DFT results

tetragonal Sc2Rh4PbAl (space group P4/mmm); HSEsol; wavenumber of the lowest-lying optical phonon at the Brillouin zone centre (negative if imaginary) 111.9 cm⁻¹
Ga7AlN2Sb6 (space group R3m); PET-MAD-S 1.6 (machine-learned potential); wavenumber of the lowest-lying optical phonon at the Brillouin zone centre (negative if imaginary) -126.0 cm⁻¹
C4H12Br4CuN2 (space group C2/c); HSE06+D3; wavenumber of the lowest-lying optical phonon at the Brillouin zone centre (negative if imaginary) 16.23 cm⁻¹
Pt3HgIn2 (space group P4/mmm); r²SCAN; wavenumber of the lowest-lying optical phonon at the Brillouin zone centre (negative if imaginary) 36.68 cm⁻¹
IrCoNi4Al6 (space group I4mm); GGA-PBEsol; wavenumber of the lowest-lying optical phonon at the Brillouin zone centre (negative if imaginary) 120.0 cm⁻¹
tetragonal Zr3Pt4As4 (space group I-42m); PET-OMat-S (machine-learned potential); wavenumber of the lowest-lying optical phonon at the Brillouin zone centre (negative if imaginary) 64.49 cm⁻¹
MgZnPb (space group P63/mmc); HSE; wavenumber of the lowest-lying optical phonon at the Brillouin zone centre (negative if imaginary) 22.07 cm⁻¹
tetragonal Bi2S2Te (space group I4/mmm); SevenNet-0 (machine-learned potential); wavenumber of the lowest-lying optical phonon at the Brillouin zone centre (negative if imaginary) -29.29 cm⁻¹
monoclinic RbSbF4 (space group C2); SevenNet-0 (machine-learned potential); wavenumber of the lowest-lying optical phonon at the Brillouin zone centre (negative if imaginary) 44.97 cm⁻¹
orthorhombic PtAgNi2Al4 (space group Amm2); MACE-MPA-0 (machine-learned potential); wavenumber of the lowest-lying optical phonon at the Brillouin zone centre (negative if imaginary) 65.26 cm⁻¹
cubic TaHfW2 (space group Fm-3m); GGA-PBEsol; wavenumber of the lowest-lying optical phonon at the Brillouin zone centre (negative if imaginary) 138.1 cm⁻¹
hexagonal Co4PdCu (space group P-6); GGA-PBEsol; wavenumber of the lowest-lying optical phonon at the Brillouin zone centre (negative if imaginary) 141.7 cm⁻¹
tetragonal BaSr3Pd (space group I4mm); WC; wavenumber of the lowest-lying optical phonon at the Brillouin zone centre (negative if imaginary) 51.51 cm⁻¹
orthorhombic C2H3P (space group Cmc21), at 1.5 GPa; vdW-DF3-opt2; wavenumber of the lowest-lying optical phonon at the Brillouin zone centre (negative if imaginary) 93.79 cm⁻¹
rhombohedral PtV2Ge4 (space group R-3m); MACE-MPA-0 (machine-learned potential); wavenumber of the lowest-lying optical phonon at the Brillouin zone centre (negative if imaginary) 91.17 cm⁻¹
trigonal UAs2O6 (space group P-3m1); MACE-MPA-0 (machine-learned potential); wavenumber of the lowest-lying optical phonon at the Brillouin zone centre (negative if imaginary) -164.7 cm⁻¹